Task: estimate the HSE06@PBE result for GaInN₂ (112̄0) (P3m1, No. 156) (film 5.0 angstroms in thickness).
Answer: electron affinity 4.50 eV

Task: estimate the r²SCAN result for bcc iron (1 1 0) (film 13.8 angstroms in thickness).
Answer: surface energy per unit area 2.52 J/m²
As measured, Fe (Im-3m) has a mean surface energy of 2 J/m².

Q: What does MACE-MPA-0 (machine-learned potential) give for NbTa₃O₁₀ (Pm, No. 6)?
A: The enthalpy of mixing ΔH_mix from the Pbam end members Ta₂O₅ and Nb₂O₅ is -0.356 meV per atom.

Q: What does rVV10 give for Vac_W⁰ (next to 6 S) in WSTe (P6̄m2, No. 187) (supercell size: 36 atoms)?
A: The calculated gap between the highest occupied and lowest unoccupied levels is 0.000 eV.

Task: estimate the GGA-PBEsol result for WP2 (C2/m).
Answer: density of states within about 0.2 eV of the Fermi energy 0.270 states/eV per atom

Q: What does vdW-DF-cx give for MoW₃Si₈ (0 1 0) (Cmmm, No. 65) (film 7.9 angstroms in thickness)?
A: The calculated bandgap is 0.00 eV.

Task: estimate the GGA-PBE result for W₂VTiN₂ (Imm2, No. 44).
Answer: density of states within about 0.2 eV of the Fermi energy 0.490 states/eV per atom

Task: estimate the HSE06@PBE result for RbH₂ZnOI₃ (Cc, No. 9).
Answer: calculated bandgap 3.89 eV

Task: estimate the GGA-PBEsol result for Br_Se in Th₂N₂Se (I4/mmm, No. 139) (sublattice concentration 1/5).
Answer: substitutional energy 0.89 eV

Task: estimate the LDA result for RuNi (R-3m).
Answer: density of states within about 0.4 eV of the Fermi energy 1.503 states/eV per atom

Task: estimate the LDA result for gallium (0 1 0) (Cmce, No. 64) (film 3.9 angstroms in thickness) (remark: doubtful: it includes the strain energy of another functional's geometry).
Answer: surface energy per unit area 0.78 J/m²
Experiment gives Ga (Cmce) a mean surface energy of 0.767 J/m² (283 to 293 K).

Task: estimate the PET-MAD-S 1.6 (machine-learned potential) result for Ge₂SiN₄ (0 1 0) (P2₁/m, No. 11) (film 4.5 angstroms in thickness).
Answer: surface energy per unit area 2.57 J/m²